First-principles data

outward diffusion of N at the Sc-terminated ScSi(010) surface, axes c < a < b, the most weakly bound atom of an adsorbed layer of 5.2 N atoms/nm² (3 per cell), with the others left on the surface, from its most stable site 2.15 to 4.3 Å deep to that up to 2.15 Å deep by RPBE on rescaled rev-vdW-DF2 geometries (remark: not checked against measurements) -> overall barrier (without zero-point energy) 1.17 eV
Ti(0001) bearing 3.4 terrace I per nm², etch step *TiI2 + *I → TiI3(g) (the Ti is an adatom, and takes I from the terrace), 1.19 nm² surface cell by r2SCAN+rVV10 (remark: not checked against measurements; r2SCAN+rVV10's magnetism here may be an artefact; the open-shell product is less sure; the saddle may be that of another motion) -> overall barrier (largest rise from any state to a later one, desorption included) 5.68 eV
monoclinic HfO2(-111) hydroxylated to 2.3 terminal OH/nm² and 2.3 bridging OH/nm², reaction O-H* + BBr3 → O-BBr2* + HBr (first ligand exchange), 1.31 nm² supercell by r2SCAN+rVV10 (remark: this method missed its lab check on barriers; a higher saddle may lie on the way; a lower path may exist; the path ends above the lowest product, and the step's own rise may be far lower; the products lie above the transition state; the saddle covers only a later part of the step) -> overall barrier (largest rise from any state to a later one, desorption included) 1.69 eV
amorphous HfOF2, ligand transfer F* + BCl3 → Cl* + BFCl2, which hands Cl to a top Hf atom (originally bonded to 6 F), 1.39 nm² cell by r2SCAN+rVV10 (remark: this method missed its lab check on barriers; a lower path may exist; a more strongly bound state lies off this path; one site of one small amorphous model; the barrier may be largely the molecule's release from another site) -> overall barrier (largest rise from any state to a later one, desorption included) 0.54 eV
outward migration of atomic hydrogen at the aluminum-terminated (110) surface of Al3Ti, least strongly bound atom of the H adlayer (10.0 nm⁻², 7 per cell), from its lowest-energy site within 2.15 Å below the surface to its lowest-energy adsorption site, other adatoms remaining on the surface by BEEF-vdW on rescaled rev-vdW-DF2 geometries (remark: not checked against measurements) -> overall barrier (without zero-point energy) 0.11 eV
inward diffusion of N at the Al/Rh-terminated RhAl(110) surface, 1.3 N atoms/nm², from its most stable site on the surface to that up to 2.15 Å deep by BEEF-vdW on rescaled rev-vdW-DF2 geometries (remark: not checked against measurements) -> overall barrier (without zero-point energy) 1.90 eV
H migration toward the interior of rhodium at its stepped (211) surface, H coverage 15.5 nm⁻² (11 per cell), least strongly bound atom, lowest-energy adsorption site → lowest-energy subsurface site (depth ≤ 2.15 Å), others stay on the surface by RPBE on rescaled rev-vdW-DF2 geometries (remark: not checked against measurements) -> overall barrier (without zero-point energy) 0.63 eV
(100)-oriented Si0.5Ge0.5 with a 2×1 surface whose dimer atoms each carry one Cl, etch step (*Ge)GeCl3 + *Si-Cl → *Ge-*Si + GeCl4(g), where the two that stay were already bonded before the step (GeCl4 leaving, with a neighbour's Cl; once the site has reacted with 2 HCl), 1.22 nm² cell, at the germanium atom that initially has bonds of 2.15, 2.15 and 2.16 Å to chlorine and 2.49 Å to germanium and loses the 2.49 Å bond by RPBE//r2SCAN+rVV10 (remark: r2SCAN+rVV10 missed its lab check on barriers; a better way to the gas may need less; includes the strain of a crowded layer; one random arrangement of the alloy) -> overall barrier (largest rise from any state to a later one, desorption included) 0.46 eV
H out-diffusion at the ferromagnetic Co(0001) surface, least strongly bound atom of the H adlayer (14.7 nm⁻², 7 per cell), from its lowest-energy site within 2.15 Å below the surface to its lowest-energy adsorption site, other adatoms remaining on the surface by r2SCAN+rVV10 on rescaled rev-vdW-DF2 geometries (remark: not checked against measurements; the saddle leads to a state with another adatom moved) -> overall barrier (without zero-point energy) 0.28 eV
AlN(10-10), with one NH2 on each top Al and one H on each top N, reaction N-H* + BCl3 → N-BCl2* + HCl (first ligand exchange), 0.93 nm² cell by RPBE//r2SCAN+rVV10 (remark: r2SCAN+rVV10 missed its lab check on barriers; the path ends above the lowest product, and the step's own rise may be far lower) -> overall barrier (largest rise from any state to a later one, desorption included) 0.47 eV
hydroxylated β-Ga2O3(010) with 5.8 terminal and 5.8 bridging OH/nm², reaction OH* + N2H4 → NHNH2* + H2O (surface group's replacement), 1.37 nm² surface cell by rev-vdW-DF2//r2SCAN+rVV10 (remark: not checked against measurements; the barrier may be largely the molecule's release from another site; the path ends above the lowest product, and the step's own rise may be far lower) -> overall barrier (largest rise from any state to a later one, desorption included) 2.01 eV
fluorinated wurtzite ZnO(10-10), with 11.9 F per nm², ligand transfer F* + MoO2Cl2 → Cl* + MoO2FCl, which hands Cl to a top Zn atom (originally bonded to 4 F and 1 O), 1.34 nm² cell by rev-vdW-DF2//r2SCAN+rVV10 (remark: r2SCAN+rVV10 missed its lab check on barriers; a lower path may exist; a more strongly bound state lies off this path; includes a rearrangement after desorption; other bonds change too; the surface is metastable, as it has a lower form) -> overall barrier (largest rise from any state to a later one, desorption included) 0.42 eV